Simulation summary

* orthorhombic Sr2Al2O5 (Immm): PBEsol volume 19.7 Å³ per atom
* TaMoNi12Ga2 (I4/mmm): PBEsol volume 11.3 Å³ per atom
* trigonal RuMo4Ni (P3m1): CHGNet 0.3.0 (machine-learned potential) volume 14.9 Å³ per atom
* trigonal Nb2C (P-3m1): r²SCAN+D3(BJ)-ATM volume 14.0 Å³ per atom
* orthorhombic La3Ni2Ge2 (Immm): PBEsol volume 22.8 Å³ per atom
* IrPd5Si3 (I-4m2): PET-OMat-S (machine-learned potential) volume 15.5 Å³ per atom
* CuAg7 (Fm-3m), +1% biaxial strain in the (100) plane: GFN1-xTB (tight binding) volume 18.5 Å³ per atom
* A15 V3Co, -2% uniaxial strain parallel to [001]: PET-OMAD-S (machine-learned potential) volume 12.0 Å³ per atom